crystal & symmetry & system & theory & remark & result \\
\hline
the reaction Mo(PhMe)2(g) + 3 H2(g) → Mo(s) + PhMe(g) + 7/2 C2H4(g) & - & - & optB88-vdW//rev-vdW-DF2 & this method missed its lab check, putting depositions too far uphill & electronic reaction energy -0.15 eV; reaction free energy with each gas at 1 bar (200 °C) -0.93 eV; reaction free energy with each gas at 1 bar (300 °C) -1.16 eV; reaction free energy with each gas at 1 bar (400 °C) -1.39 eV \\
first transition state in the aqueous cleavage of the B-O bond of B(OH)2-OSi(OH)3 (a cluster model of borosilicate glass) by two HF & - & 3 further explicit waters, etchant at 1 mol/L, its parts already together, associative path; at this point: B-F forms and H transfer & B3LYP-D4/C-PCM & - & B-O distance (bond to the leaving group) 1.393 Å; magnitude of the imaginary frequency 310 cm-1; B-F distance (forming bond) 1.871 Å; angle between the forming bond and the bond to the leaving group 100 degrees \\
In2Bi & P63/mmc & r2SCAN structure & DFT-PBEsol & without dispersion, so weakly bound layers or chains may lie too far apart & mean Fermi velocity 10.3 ×10⁵ m/s \\
amorphous InGaZnO4 of low density (5.53 g/cm³) & - & O atom (neighbours Ga at 1.84 Å (which has 3 O), Zn at 1.94 Å (4 O), Zn at 1.95 Å (4 O), Zn at 2.36 Å (5 O); 3.33 Å from the defect) at an O vacancy (charge 0; the missing O was bonded to 2 Ga and 3 Zn; nearest metals Zn at 1.7 Å, Ga at 1.7 Å, Ga at 2.3 Å, Zn at 2.4 Å and Zn at 2.5 Å), 1 eV broadening, energy scale calibrated to ZnO's measured peak & LAK with a full core hole on r2SCAN geometries & such values missed their lab check; a learned potential made the glass & onset of the O K-edge absorption (where the cross-section reaches 0.25 Mb) 531.69 eV; centroid of the O K-edge absorption (over 528 to 548 eV) 538.83 eV; peak energy of the O K-edge absorption (1st of 2 peaks) 535.1 eV; peak energy of the O K-edge absorption (2nd of 2 peaks) 538.8 eV \\
gaseous SnH3(NHtBu)⁻ & - & doublet, anion of: (tert-butylamido)trihydridotin & ωB97X-D3(BJ) & the ion is at best metastable & highest Hirshfeld spin population on one lone H on the central Sn 0.19; Hirshfeld spin population on the tert-butylamido ligand 0.31 \\
clean C54-TiSi2(001) & - & F atom (bonded to Mo, and to Ti of the surface; one of 3 alike) of intact adsorbed MoF6, coverage 0.64 per nm² & r2SCAN on r2SCAN+rVV10 geometries & the thin slab distorts; the surface is metastable, as it has a lower form; partly dissociated, with a bond stretched by over 18%; at best metastable, as a reacted form is lower; a bond of the surface opens & Bader charge of F (ground state) -0.74 e; Bader charge of F (with the core hole, counting its charge) -0.06 e; adsorbate's gain of Bader electrons with the core hole (which overstates the charge transfer) 0.55; range of the initial-state F 1s shifts over the like atoms (highest less lowest) 0.14 eV \\
vacant O site near the interface of amorphous Al2O3 on bixbyite-phase In2O3(001) & - & 5.2 Å into the amorphous Al2O3 from interface 1 & HISS & one site in one model; the defect moves or rebonds away from this site; a nearby site is lower; a lower state of another sort isn't counted; a lower structure may be missing; the same calculation in HSE06 missed its lab check & transition level above valence band of bixbyite In2O3 (+2/+1) 2.90 eV \\
otherwise H-terminated Si(001)-(2×1) & - & reaction SiHCl3(g) → SiCl3* + H* (dissociative adsorption; SiCl3 goes to the Si atom and H to the Ge atom) at the two atoms of one dimer (bare Si and bare Ge), 2.36 nm² cell & rev-vdW-DF2//r2SCAN+rVV10 & not checked against measurements & adsorption energy before reaction (negative if bound) -0.39 eV; reaction energy (from the separated reactants to the product) -1.94 eV \\
amorphous 2:1:1 indium-gallium-zinc oxide & - & Zn atom (bonded to 4 O; 2.68 Å from the defect) at interstitial H (charge -1; as H on metal; nearest metals In at 1.8 Å, Ga at 2.6 Å, Zn at 2.7 Å, Zn at 2.7 Å and In at 2.7 Å) & LAK on r2SCAN geometries & such values missed their lab check; a learned potential made the glass; usually not the lowest form at this charge; includes a lasting rearrangement of the glass & quadrupole coupling C_Q of ⁶⁷Zn 21.2 MHz \\
Br-terminated Si(100)-(2×1) (one Br per dimer atom) & - & etch step (*Si)2(*SiBr)SiBr + HCl(g) → (*Si)2SiBrCl + *SiHBr (HCl breaking the Si-Si dimer bond), 1.18 nm² cell & r2SCAN+rVV10 & - & Si-Cl distance at the transition state (a bond that the reaction forms) 3.11 Å; Si-H distance at the transition state (a bond that the reaction forms) 1.73 Å; Cl-H distance at the transition state (a bond that the reaction breaks) 1.84 Å; Si-Si distance at the transition state (a bond that the reaction breaks) 2.92 Å; lower bound on the transition state's imaginary frequency 678 cm-1 \\
gas-phase dissociative electron attachment e⁻ + AlMe2(PH3) → AlMe2⁻ + PH3 & - & - & PBE0-D3(BJ)//ωB97X-D3(BJ) & not checked against measurements & thermochemical threshold energy at 0 K -0.27 eV \\
gas-phase ion-pair formation e⁻ + AuMe(C2H4) → Au(C2H4)⁺ + CH3⁻ + e⁻ & - & - & PBE0-D3(BJ)//ωB97X-D3(BJ) & not checked against measurements & thermochemical threshold energy at 0 K 10.09 eV \\
the reaction NiCl2* + SiCl3* → NiCl* + SiCl4* on Ni/Si-terminated NiSi(111) & - & - & harmonic transition-state theory on rev-vdW-DF2 & this method missed its lab check on barriers; further bonds break past the saddle & log10 of the backward rate constant in s⁻¹ (300 °C, per site at unit coverages) 13.1 \\
amorphous Ga2O3 & - & O atom (neighbours Ga at 1.86 Å (which has 4 O), Ga at 1.89 Å (5 O), Ga at 1.94 Å (5 O)), defect-free, quenched sample 1 & r2SCAN ΔSCF & not checked against measurements; a learned potential made the glass & core-level O 1s binding-energy shift (relative to its element's mean in the defect-free film) 0.37 eV \\
free-standing rutile (P42/mnm) SnO2(001) slab with 5 cation layers & - & bare & r2SCAN+rVV10 & not checked against measurements & mean bond length in cation layer 1 (counted from the surface, mean of both faces) 1.978 Å; mean bond length in cation layer 2 (counted from the surface, mean of both faces) 2.089 Å; mean bond length in cation layer 3 (counted from the surface, mean of both faces) 2.058 Å \\
GaMe3 adsorbed on a free monolayer of WS2 & - & coverage 0.72 per nm², intact & HSE06-D3//r2SCAN+rVV10 & not checked against measurements & adsorption energy (negative if bound) -0.75 eV \\
clean Cu(100) & - & ordered monolayer of the sulfonic acid C18H38O3S (R-SO3H → RSO3* + ½ H2, R = octadecyl), 4.51 molecules per nm², 2 per cell & rev-vdW-DF2 & this kind of calculation missed its lab check; such tilts were far too large & mean tilt of the tails from the surface normal 34.5 degrees \\
beta-Si3N4 & P6_3/m, #176 & silicon self-interstitial, net spin 0 μB at charge 0 and 1 μB at charge -1 & HISS & the spin is unsure; a lower electronic state was found; one vibration describes it poorly; such barriers missed their lab check, and real ones can be far lower & Marcus capture barrier (electron capture at charge 0) 0.05 eV \\
quartz (SiO2) & P3_221, #154 & defect pair of a substitutional carbon impurity at the silicon site and a substitutional gallium impurity at the silicon site, charge 0, C1 symmetry, local vibrational mode: the highest of 2, mainly a stretch of O-C & DFT (r2SCAN) & - & share of the mode's kinetic energy (on the defect's C) 0.67; share of the mode's kinetic energy (on an O 1.24 Å from the defect's C) 0.29; angle of the motion from the c axis (for the defect's C) 51 degrees \\
the reaction IrF6(g) + 3/2 SiHCl3(g) + 3/2 H2(g) → Ir(s) + 3/2 SiF4(g) + 9/2 HCl(g) & - & - & ωB97M-V with measured sublimation enthalpies & this method missed its lab check & reaction enthalpy at 298 K -11.88 eV \\
gaseous Bi(OMe)⁻ & - & doublet, anion of: methoxobismuth & ωB97X-D3(BJ) & - & Hirshfeld charge on the Bi atom -0.53 e; Hirshfeld charge on the methoxo ligand -0.46 e; Hirshfeld spin population on the Bi atom 0.93; Hirshfeld spin population on the methoxo ligand 0.07 \\
amorphous In2O3 & - & O atom (bonded to 4 In; 2.71 Å from the defect) at an O vacancy (charge 0; the missing O was bonded to 4 In; nearest metals In at 1.6 Å, In at 1.8 Å, In at 2.4 Å, In at 2.5 Å and In at 3.7 Å) & LAK on r2SCAN geometries & such values missed their lab check; a learned potential made the glass & quadrupole coupling C_Q of ¹⁷O 2.72 MHz \\
4H-SiC & P6_3mc, #186 & substitutional rhodium impurity at the carbon site, 4H polytype, quasi-cubic (k) C site, charge +1, no free-carrier scattering, 1e20 defects/cm³ & PBEsol (partly with r2SCAN force constants) + T-matrix and Boltzmann transport & the same calculation in r2SCAN missed its lab check on dopants that give free carriers; the defect's scattering is probably a little low; from a small supercell, whose images affect the defect strongly & lattice thermal conductivity at 300 K (perpendicular to c) 129 W/(m K); lattice thermal conductivity at 300 K (along c) 114 W/(m K) \\
amorphous In-Zn oxide (In:Zn = 1:2) & - & O atom (neighbours Zn at 1.86 Å (which has 3 O), Zn at 1.90 Å (4 O), Zn at 1.94 Å (4 O); 3.28 Å from the defect) at an O vacancy (charge 0; the missing O was bonded to 1 In and 3 Zn; nearest metals In at 1.3 Å, Zn at 1.7 Å, Zn at 2.4 Å, Zn at 2.6 Å and Zn at 3.5 Å) & DFT (r2SCAN) & such values missed their lab check; a learned potential made the glass & quadrupole coupling C_Q of ¹⁷O 5.26 MHz; field-gradient asymmetry η 0.60 \\
wurtzite-structure Al0.75Sc0.25N with 16.7% of its cation sites occupied by Y & - & (0001) film at -3% biaxial strain, one quasi-random Al28Sc12Y8N48 cell & r2SCAN+rVV10 & - & mean Born effective charge of N (perpendicular to c) -2.84 e; mean Born effective charge of N (along c) -2.94 e \\
CH3CH(CH3)NCH* dissociation to CH3CH(CH2)NCH* + H* on the CoAl(110) surface exposing both Al and Co & - & - & rev-vdW-DF2 & - & C-H distance in the transition state (breaking bond) 1.54 Å; magnitude of the transition state's imaginary frequency (rigid slab) 1004 cm-1; net Bader charge on the adsorbate in the transition state -1.18 e; zero-point correction to the forward barrier -0.17 eV \\
TiN(111) covered by 2/3 ML O + 1/3 ML OH, both on the N sites that continue the bulk lattice & - & C atom (bonded to 3 H and O; one of 4 alike) of intact adsorbed Hf(OMe)4, coverage 1.08 per nm² & RPBE ΔSCF on r2SCAN+rVV10 geometries & not checked against measurements; an idealized termination; the hole is probably overscreened in this small cell & core-level C 1s binding-energy shift (relative to C bonded to 3 H and O in gaseous Hf(OMe)4, after adding the adsorbate-free surface's work function) -1.08 eV \\
first transition state in the aqueous cleavage of the Si-H bond of Si(SiH3)F2-H (a cluster model of silicon) by F⁻ & - & 3 further explicit waters, etchant at 1 mol/L, associative path; at this point: Si-F forms and Si-O forms & B3LYP-D4/C-PCM & - & Si-H distance (bond to the leaving group) 1.472 Å; magnitude of the imaginary frequency 124 cm-1 \\
amorphous In-Ga oxide (In:Ga = 1:5) & - & O atom (bonded to 3 Ga; 3.48 Å from the defect) at interstitial H (charge -1; as a hydroxyl; nearest metals Ga at 2.3 Å, Ga at 2.4 Å, In at 2.6 Å, Ga at 2.8 Å and Ga at 3.0 Å) & DFT (r2SCAN) & not checked against measurements; a learned potential made the glass; metals trap two of the electrons, and in HSE06 such forms are almost never as stable as charge +1; without the cell's charged background, about 0.2 eV higher per unit of positive charge; with the core hole its sign may differ & initial-state O 1s binding-energy shift (relative to its element's mean in the defect-free film) 0.16 eV; initial-state O 1s binding-energy shift (relative to the same atom without the defect) -0.18 eV \\
reaction PF* → F* + P* on Mo/N-terminated β-Mo2N(001) & - & - & rev-vdW-DF2 & the saddle is mainly another motion than the bond's breaking & F-P distance in the transition state (breaking bond) 1.75 Å; magnitude of the transition state's imaginary frequency (rigid slab) 128 cm-1; net Bader charge on the adsorbate in the transition state -0.80 e; zero-point correction to the forward barrier -0.02 eV \\
indium zinc oxide (amorphous, 1 In per 1 Zn) & - & Zn atom (bonded to 5 O; 2.68 Å from the defect) at interstitial H (charge -1; as a hydroxyl; nearest metals Zn at 2.5 Å, Zn at 2.6 Å, Zn at 2.7 Å, In at 2.8 Å and Zn at 3.0 Å) & LAK on r2SCAN geometries & such values missed their lab check; a learned potential made the glass; it may ionize in a larger cell; metals trap two of the electrons, and in HSE06 such forms are almost never as stable as charge +1; includes a lasting rearrangement of the glass & quadrupole coupling C_Q of ⁶⁷Zn 24.5 MHz \\
amorphous WO3 with 4.1 OH per nm² (a model of tungsten's native oxide) & - & reaction MoF6 → MoF5* + F*, 1.46 nm² cell & r2SCAN+rVV10 & this method missed its lab check on barriers; from a constrained structure, not a true saddle; one patch of a glass that a learned potential made & transition-state energy (relative to the separated reactants) -0.87 eV \\